## wurtzite AlN (P63mc), Hf on Al's site next to Ti on Al's site, charge +1, spin 1/2, about Cs symmetry, nucleus: Ti with 4 N at 1.94 to 2.08 Å, part of the defect and with the most spin
r²SCAN on HSE06 geometries results
remark: transition-metal guests' couplings missed their lab check; the orbital term is left out, and may be large; in a test radical the isotropic part was over 25% off the all-electron value
⁴⁷Ti anisotropic hyperfine coupling b (A∥ = a + 2b): 13.0 MHz

## HfO2 (Pca21), F on O's site next to Ti on Hf's site, charge 0, spin 1/2, on the O site with 3 Hf at a mean 2.10 Å, about C1 symmetry, nucleus: Ti with 6 O at 2.04 to 2.39 Å and 1 F at 2.15 Å, part of the defect and with the most spin
r²SCAN on HSE06 geometries results
remark: transition-metal guests' couplings missed their lab check; the electron may be partly the host's own; the orbital term is left out, and may be large; in a test radical the isotropic part was over 25% off the all-electron value
⁴⁷Ti anisotropic hyperfine coupling b (A∥ = a + 2b): 16.7 MHz